Calculated properties

formula, space group, method, result
tetragonal RhPd3Pt2 intermetallic, No. 123, r2SCAN meta-GGA, density of states at the Fermi energy including spin-orbit interaction 1.55 per eV per atom
tetragonal Y2TaIr4Ge3 (yttrium tantalum iridium germanide), No. 115, r2SCAN meta-GGA, density of states at the Fermi energy including spin-orbit interaction 0.54 per eV per atom
C15 PuRh2, -, r2SCAN meta-GGA, density of states at the Fermi energy including spin-orbit interaction 1.44 per eV per atom
WMo14Cr, P4/mmm, r2SCAN meta-GGA, density of states at the Fermi energy including spin-orbit interaction 0.50 per eV per atom
monoclinic SnBi2 intermetallic, No. 12, r2SCAN+rVV10, density of states at the Fermi energy including spin-orbit interaction 0.51 per eV per atom
hexagonal Y5Tl3 intermetallic, No. 193, r2SCAN meta-GGA, density of states at the Fermi energy including spin-orbit interaction 0.96 per eV per atom
orthorhombic YPt2Zn intermetallic, No. 62, r2SCAN meta-GGA, density of states at the Fermi energy including spin-orbit interaction 0.48 per eV per atom; cohesion energy calculated with SO coupling 4.92 eV/atom
trigonal Ba2InSn6 intermetallic, No. 164, r2SCAN meta-GGA, density of states at the Fermi energy including spin-orbit interaction 0.40 per eV per atom